Q: What does DFT-LDA give for TiNi2Si6 (space group C2/m)?
A: The density of states within about 0.4 eV of the Fermi level is 0.439 states/eV per atom.

Q: What does r2SCAN meta-GGA give for a (010) film of MnB4 (about 11 Å thick) (remark: doubtful)?
A: The work function is 5.79 eV.

Q: What does PET-OMat-S (machine-learned potential) give for neutral H in an interstitial position in HfZrCTe (space group P63mc) (32-atom simulation cell, with respect to the elemental phases)?
A: The formation energy is 0.56 eV.

Task: estimate the rSCAN result for an orthorhombic BeSiN2(010) slab (space group Pna21) (film thickness 5.7 Å).
Answer: ionization energy 6.91 eV

Q: What does EV93 give for the (100) surface of Ag7Al (space group I4/mmm) (8.1 Å film)?
A: The density of states within about 0.2 eV of the Fermi level is 0.352 states/eV per atom.

Experimentally, bulk BiOBr (P4/nmm) has a band gap of 2.77 eV.
Q: What does r2SCAN+rVV10 give for a sheet of tetragonal BiOBr (space group P4/nmm) (1 layer)?
A: The calculated band gap is 2.85 eV.

Task: estimate the PET-OMat-S (machine-learned potential) result for PdPtAuZn (space group I4/mmm).
Answer: shear modulus (Hill average) 40.87 GPa, Young's modulus (Hill average) 113.0 GPa, highest zone-centre vibration of the computed cell 206.4 cm⁻¹, energy of mixing from Pd2AuZn and Pt2AuZn in the P4/mmm structure -3.617 meV/atom, Poisson's ratio (Hill average) 0.383 and longitudinal speed of sound in a polycrystal 3.780 km/s

Task: estimate the SevenNet-l3i5+D3(BJ) (machine-learned potential) result for a neutral O monovacancy (site 4 of 4) in TaNbO4 (space group I41) (24-atom simulation cell, with respect to the elemental phases).
Answer: formation energy 5.46 eV

Q: What does HSE06 hybrid DFT give for a neutral Ag monovacancy in ScAgTe2 (space group P-421m) (supercell of 32 atoms) (remark: doubtful: the run may have ended in a false, metastable or unconverged electronic or spin state)?
A: The calculated gap between filled and empty levels is 0.000 eV.

Task: estimate the vdW-DF2 result for a MgYNi2Ga2(10-10) slab (space group P-3m1) (film thickness 3.6 Å) (remark: doubtful: it includes the strain energy of another functional's geometry).
Answer: surface energy 1.09 J/m²

Q: What does r2SCAN meta-GGA give for the (010) surface of Ba2CaWO6 (space group C2/m) (11.8 Å film)?
A: The ionization energy is 5.34 eV.

Task: estimate the DD-RSH-CAM result for a neutral B monovacancy (site 2 of 2) in BaBS3 (space group P1) (supercell of 30 atoms).
Answer: calculated widest gap near the Fermi level 2.283 eV, calculated gap between filled and empty levels 2.283 eV, net spin moment of the cell 1 μB and largest spin moment on one atom 0.751 μB

Q: What does r2SCAN+rVV10 give for a neutral Cu-on-Ru antisite in RuCuO4 (space group Pnc2) (24-atom cell)?
A: The density of states within about 0.4 eV of the Fermi level is 0.599 states/eV per atom.

Task: estimate the r2SCAN meta-GGA result for a Co3Ag2Al(100) slab (space group C2/m) (film thickness 12.2 Å).
Answer: work function 4.04 eV

Q: What does HSEsol give for Cd substituting for Ag (next to 8 Ag and 4 Ga) in Ag6GaSn (space group P4/mmm) (1 out of 24) (remark: doubtful)?
A: The density of states within about 0.4 eV of the Fermi level is 0.229 states/eV per atom.

Q: What does HSE06 hybrid DFT give for neutral vanadium on the Mo site (next to 4 Ge, 8 Mo and 2 V) in VMo5Ge2 (space group P-4m2) (32-atom simulation cell, with respect to the elemental phases) (remark: doubtful: it includes the strain energy of another functional's geometry)?
A: The formation energy is -0.63 eV.

Q: What does r2SCAN meta-GGA give for a Mg6PtAg2(10-11) slab (space group P-3m1) (film thickness 3.7 Å)?
A: The surface energy is 0.95 J/m².

Q: What does DFT (PBEsol) give for Mn substituting for Si in Co2ZrSi2 (space group I4/mmm) (1 in 10)?
A: The density of states within about 0.4 eV of the Fermi level is 0.644 states/eV per atom, the spin polarisation near the Fermi level is 1.31 %, the net spin moment of the cell is 1.52 μB and the largest spin moment on one atom is 1.398 μB.

Q: What does HSE06 hybrid DFT give for the (110) surface of RhCu2Al3 (space group P4/mmm) (10.7 Å film)?
A: The work function is 4.74 eV.

Task: estimate the r2SCAN+rVV10 result for Pb substituting for Cu in BeCu2SiS4 (space group I-42m) (1 out of 10).
Answer: calculated widest gap near the Fermi level 1.478 eV and calculated gap between filled and empty levels 0.000 eV

Task: estimate the AM05 result for Sr2Ni2SnSi3 (space group Cm) (remark: doubtful: it includes the strain energy of another functional's geometry).
Answer: energy of mixing from SrNiSi2 and SrNiSn2 in the Cmcm structure 27.39 meV/atom

Q: What does r2SCAN meta-GGA give for a Pt2Cu(010) slab (space group Cmcm) (film thickness 11.5 Å)?
A: The mean distance to the nearest neighbour is 2.671 Å, the distance between the film's outermost nuclei is 9.638 Å and the shortest distance between two atoms is 2.647 Å.

Q: What does PBEsol+SOC give for Cu2As2ClF9 (space group P1) (far pair) (remark: not the ground state; doubtful: the run may have ended in a false, metastable or unconverged electronic or spin state)?
A: The net spin moment of the cell is 1.991 μB, the largest spin moment on one atom is 0.646 μB and the largest orbital moment on one atom, in size is 0.053 μB.

Task: estimate the HSE06 hybrid DFT result for a neutral Pb monovacancy (site 1 of 3) in Pb4Sn4Se3Te5 (space group Cm) (32-atom simulation cell, with respect to the elemental phases).
Answer: formation energy 1.50 eV

Task: estimate the r2SCAN meta-GGA result for a neutral W monovacancy in Ba3WO5Cl2 (space group P21/m) (44-atom simulation cell, with respect to the elemental phases).
Answer: formation energy 14.07 eV

Task: estimate the r2SCAN meta-GGA result for the (110) surface of thortveitite-type Ca2As2O7 (space group C2/m) (16.6 Å film) (remark: doubtful: the cells may differ in a second way, such as a distortion that only some of them made, so their differences needn't come from the stated change).
Answer: electron affinity 2.42 eV

Q: What does PET-OMAD-S (machine-learned potential) give for the (110) surface of Zr4TiZn5 (space group P4/mmm) (9.2 Å film)?
A: The surface energy is 1.80 J/m².

Task: estimate the DFT (PBEsol) result for Ti5NbAl2C4 (space group P-3m1).
Answer: formation energy -0.82 eV per atom

Task: estimate the DFT (PBEsol) result for a MnAl4(110) slab (space group I4/m) (film thickness 4.4 Å).
Answer: calculated band gap 0.00 eV

Q: What does HISS+SOC give for Ge substituting for O (5-fold site) in 6H-Ba4Ta2O9 (space group P63/m) (1 out of 18)?
A: The calculated widest gap near the Fermi level is 2.875 eV and the calculated gap between filled and empty levels is 1.708 eV.

Q: What does rMS-RPBEl give for BiSb3Te6 (space group P21/m) (remark: doubtful: it includes the strain energy of another functional's geometry)?
A: The formation energy is -0.10 eV per atom.

Q: What does r2SCAN meta-GGA give for Pt substituting for Ni in HfNiSi2 (space group P4/nmm) (1 out of 8)?
A: The substitution energy is -0.05 eV.